- AlB2-type ZrB₂, -1.2% biaxial strain in the (0001) plane: PBE density of states within about 0.2 eV of the Fermi energy 0.100 states/eV per atom, strain energy Es 5.461 meV/atom, average in-plane stress (σxx + σyy)/2 (tensile > 0) -6.862 GPa
- Ni2CuAg in F-43m: LDA density of states within about 0.2 eV of the Fermi energy 1.304 states/eV per atom, Fermi-surface average of vF 1.590 10⁵ m/s, DOS spin polarization near EF -26.36 %, largest atomic spin magnetic moment 0.135 μB
- SrPb in Cmcm, -1% uniaxial strain along [100]: PBE+D3 density of states within about 0.2 eV of the Fermi energy 0.457 states/eV per atom, Fermi-surface average of vF 4.568 10⁵ m/s, strain energy Es 0.645 meV/atom, uniaxial stress (tension positive) -0.493 GPa
- orthorhombic HgSe in #63: LDA density of states within about 0.2 eV of the Fermi energy 0.502 states/eV per atom, Fermi-surface average of vF 5.821 10⁵ m/s